harmonic transition-state theory on optB88-vdW//rev-vdW-DF2 gives Si<sub>2</sub>H<sub>6</sub>* dissociation into SiH<sub>3</sub>SiH<sub>2</sub>* and H* on Si-terminated Mo<sub>3</sub>Si(110) with 5.9 preadsorbed I atoms per nm² (1.35 nm² cell) (remark: the same calculation in rev-vdW-DF2 missed its lab check on clean surfaces' barriers; it may split as it lands; getting through the layer probably has a higher barrier) a log10 k<sub>fwd</sub> (s⁻¹) at 200 °C of 4.3, a log10 k<sub>fwd</sub> (s⁻¹) at 300 °C of 5.4 and a log10 k<sub>fwd</sub> (s⁻¹) at 400 °C of 6.1.
rev-vdW-DF2//r2SCAN+rVV10 predicts that the ligand transfer F* + Al(NMe2)3 → NMe2* + AlF(NMe2)2, which hands NMe2 to a top Zn atom (originally bonded to 4 F and 1 O) on fluorinated w-ZnO(10-10) (11.9 F/nm²) (1.34 nm² cell) (remark: not checked against measurements; its electronic state is in doubt; the surface is metastable, as it has a lower form) has an energy of the deepest well located, relative to the separated reactants of -3.03 eV and a reaction energy from the most stable bound state found to the separated products of 1.90 eV.
r2SCAN+rVV10 predicts that rock salt ZnO with S on 2.08% of the anion sites (stress-free, Zn48O47S cell) has an average Bader charge per Zn atom of 1.33 e, an average Bader charge per O atom of -1.34 e and an average Bader charge per S atom of -1.03 e.
HSE06 on r2SCAN geometries gives an O atom (bonded to 1 In and 2 Zn; to 2 In and 2 Zn without the defect; 3.81 Å from the defect) at interstitial H (charge -1; as a hydroxyl; nearest metals Zn at 2.4 Å, Zn at 2.5 Å, Zn at 2.8 Å, Zn at 2.8 Å and Zn at 2.8 Å) in amorphous InZnO_x (In/Zn = 1/1) (remark: such values missed their lab check; a learned potential made the glass; it may ionize in a larger cell; metals trap two of the electrons, and in HSE06 such forms are almost never as stable as charge +1; the sign means little, as η is near 1) an electric quadrupole coupling constant C_Q of the O-17 nucleus of 2.98 MHz.
r2SCAN predicts that AlP (space group F-43m) (in shear on (111) along [-1-12], other stresses relaxed) (remark: past the first instability in r2SCAN) has a stored elastic energy under 28% shear deformation of 256.6 meV per atom, a stored elastic energy under 31.5% shear deformation of 325.1 meV per atom, a stored elastic energy under 32.9% shear deformation of 353.6 meV per atom, a stored elastic energy under 35% shear deformation of 395.6 meV per atom and a stored elastic energy under 38.5% shear deformation of 460.9 meV per atom.
LAK on r2SCAN geometries gives a Ga atom (bonded to 4 O at 1.85 to 1.91 Å) in a-InGaZnO (In:Ga:Zn = 1:3:6) (defect-free, quenched sample 5) (remark: such values missed their lab check; a learned potential made the glass) a ⁷¹Ga quadrupole coupling C_Q (eQV_zz/h) of 14.4 MHz.
r2SCAN+rVV10//rev-vdW-DF2 gives the SiCl<sub>4</sub> adsorbate on the silicon-terminated (10-12) face of TaSi<sub>2</sub> already covered by 11.8 additional silicon atoms per square nanometer (1.53 nm² cell) (remark: the same calculation in rev-vdW-DF2 missed its lab check on clean surfaces) a binding energy to the surface (negative if bound) of -0.48 eV and a ΔE<sub>ads</sub> relative to the clean surface (positive = weaker adsorption) of -0.06 eV.
r2SCAN with HSE06 band edges gives substitutional vanadium on the Ga site in CuAu-ordered GaAlAs<sub>2</sub> (an ordered alloy) (remark: this method missed its lab check on levels) a zero-phonon energy for hole capture at a centre of charge -1 of 1.57 eV, a reorganisation energy λ for hole capture by a centre of charge -1 of 0.14 eV, a mean phonon energy of the q → q + 1 hole-capture transition with q = -1 of 27 meV, a Huang–Rhys factor S (lower bound, hole capture, q = -1) of 5.1, a classical hole capture barrier (q = -1) of 3.81 eV and an emission FWHM at 300 K for hole capture in charge state -1 of 0.21 eV.
HSE06 on r2SCAN geometries gives an O atom (bonded to 3 In; 2.88 Å from the defect) at an O vacancy holding one H (charge -1; as H on metal; the missing O was bonded to 2 In and 2 Ga; nearest metals Ga at 2.3 Å, In at 2.3 Å, Ga at 2.5 Å, In at 2.7 Å and Ga at 2.8 Å) in amorphous InGaO_x (In/Ga = 1/1) (remark: such values missed their lab check; a learned potential made the glass; it may ionize in a larger cell; metals trap two of the electrons, and in HSE06 such forms are almost never as stable as charge +1) an electric quadrupole coupling constant C_Q of the O-17 nucleus of 5.11 MHz.
r2SCAN gives a near-interface O vacancy at SiO<sub>2</sub> on fully relaxed Si<sub>0.75</sub>Ge<sub>0.25</sub>(001) (3.1 Å into the amorphous SiO2 from interface 1, at a site bonded to 2 Si) (remark: one site in one model; shallow levels aren't counted) a q (E<sub>VBM</sub> ≤ E<sub>F</sub> ≤ E<sub>CBM</sub>, Si<sub>0.75</sub>Ge<sub>0.25</sub>) of 0.00 e.
HSE06 predicts that H interstitial in 1:2:4 (Al:Sn:Zn) amorphous Al-Sn-Zn oxide (mean over 3 sites with 1 Sn around the site) (remark: a learned potential made the glass; not checked against measurements; in r2SCAN it would probably ionise first at some sites) has a minimum one-step diffusion barrier for H hopping between metal neighbors in the -1 charge state of 0.85 eV.
RPBE on r2SCAN+rVV10 geometries predicts that the V(001)/P4mm-KNbO<sub>3</sub>(001)/V(001) junction in short circuit (16 cation planes thick, ending in NbO2 below and KO above, bcc V strained to fit the film, abrupt single-domain model, polarized away from the top interface) (remark: the same calculation in HSE06 missed its lab check; the electrode is strained by up to 5.8%; sensitive to the k-mesh; carriers spilled into the film in r2SCAN+rVV10, so barriers and fields reflect a pinned band edge, not the interface) has an electron barrier height for polarization directed away from the interface of -0.39 eV, an electron barrier height for polarization directed toward the interface of -0.25 eV, a depth of the valence-band maximum below the electrode Fermi level (P away from the interface) of 2.04 eV and a hole barrier height for polarization directed toward the interface of 1.89 eV.